DFT results

Q: What does PBEsol give for Al on Si sites of the (101) twin boundary in the C54 polymorph of TiSi₂ (1.24 solute atoms per nm², with a the shortest axis and c the longest) (remark: not checked against measurements)?
A: The energy of segregation from the same kind of site in bulk TiSi₂ to the most stable site (negative if bound) is -0.26 eV.